Calculated properties

We ran r2SCAN meta-GGA on ErSF (101) (P4/nmm) (top layer S, then F) and found that its surface energy is 1.1 J/m².
We ran r2SCAN meta-GGA on SmAgAs₂ (001) (P4/nmm) (top layer a half-occupied layer of As, then Sm) and found that its surface energy is 1.1 J/m².
We ran r2SCAN meta-GGA on TaWB (001) (Cmcm) (top layer TaWB, then TaWB) and found that its surface energy is 4.0 J/m².
We ran r2SCAN meta-GGA on the (110) surface of rock-salt ThC (Fm-3m) (ending in ThC over ThC) and found that its surface energy is 1.7 J/m².